formula, case, functional, remark, initial-state O 1s binding energy relative to the average for oxygen in the defect-free film [eV], initial-state O 1s core-level binding energy shift relative to the same atom in the defect-free structure [eV]
amorphous Ga-Zn oxide (Ga:Zn = 1:1), "O atom (bonded to 1 Ga and 2 Zn; 3.21 Å from the defect) at interstitial H (charge -1; as H on metal; nearest metals Ga at 1.6 Å, Zn at 1.7 Å, Zn at 2.7 Å, Ga at 2.7 Å and Ga at 3.2 Å)", r2SCAN meta-GGA, "not checked against measurements; a learned potential made the glass; usually not the lowest form at this charge; includes a lasting rearrangement of the glass; without the cell's charged background, about 0.2 eV higher per unit of positive charge; with the core hole its sign may differ", -0.58, 0.16